## Ge2N4Sn [P2_1/m, no. 11]
SevenNet-l3i5 (machine-learned potential) results
arithmetic mean of the Voigt and Reuss shear moduli: 50.71 GPa
Young's modulus (Voigt–Reuss–Hill average): 136.3 GPa
highest zone-center phonon frequency of the computed cell: 837.7 cm-1
energy of mixing ΔE_mix (reference states: Sn3N4 and Ge3N4, both in space group P63/m): 29.75 meV/atom